Compound & Space group & System & Method & Remark & Result \\
\hline
Pd3S & Cmcm, #63 & +3% [100] uniaxial strain & DFT-HSE06 & - & density of states N(E) averaged over approximately EF ± 0.2 eV 0.206 states/eV per atom; E_strained − E_unstrained 3.772 meV atom⁻¹; σ (uniaxial, tension positive) 2.566 GPa \\
Au2CuAl4 & C2/m, #12 & under an applied pressure of 1 GPa & DFT-r2SCAN & doubtful: it relaxed to a cell whose proportions differ from the given one's by over 8% & density of states N(E) averaged over approximately EF ± 0.2 eV 0.265 states/eV per atom \\
Cu2Al3 & P-3m1, #164 & - & WC & - & density of states N(E) averaged over approximately EF ± 0.2 eV 0.261 states/eV per atom \\
Ca2Ir2Al & Immm, #71 & - & WC & - & density of states N(E) averaged over approximately EF ± 0.2 eV 0.450 states/eV per atom \\
Zr5Te4 & I4/m, #87 & [100] axis strained by +3%, remaining dimensions unchanged & DFT-PBEsol & - & density of states N(E) averaged over approximately EF ± 0.2 eV 0.632 states/eV per atom; E_strained − E_unstrained 7.588 meV atom⁻¹; σ (uniaxial, tension positive) 3.183 GPa \\
InGa3N2As2 & Cmm2, #35 & - & DFT (LDA) & - & density of states N(E) averaged over approximately EF ± 0.2 eV 0.172 states/eV per atom \\
Hf2Ta3N4 & P-3m1, #164 & - & DFT-PBEsol & - & density of states N(E) averaged over approximately EF ± 0.2 eV 0.306 states/eV per atom \\
A15 V3Ni & - & -3% [111] uniaxial strain & SG4 & - & density of states N(E) averaged over approximately EF ± 0.2 eV 1.446 states/eV per atom; E_strained − E_unstrained 8.001 meV atom⁻¹; σ (uniaxial, tension positive) -6.880 GPa \\
Sc3Au4 & I4/mmm, #139 & keeping the Sc3Cu4 lattice & DFT-PBEsol & - & density of states N(E) averaged over approximately EF ± 0.2 eV 0.917 states/eV per atom; G_VRH 64.50 GPa; polycrystalline Young's modulus (Hill) 174.6 GPa; C11 241.3 GPa; C12 202.0 GPa; C13 167.5 GPa \\
LiIr2CuO6 & R3, #146 & - & LAK & - & density of states N(E) averaged over approximately EF ± 0.2 eV 0.549 states/eV per atom \\
ordered HgTe0.5S0.5 & P4/mmm, #123 & - & DFT-PBEsol & - & density of states N(E) averaged over approximately EF ± 0.2 eV 0.498 states/eV per atom; Fermi-surface average of vF 6.746 10⁵ m/s \\
BaCa2Zn2CdSn & R3m & - & DFT-HSE06 & - & density of states N(E) averaged over approximately EF ± 0.2 eV 0.535 states/eV per atom \\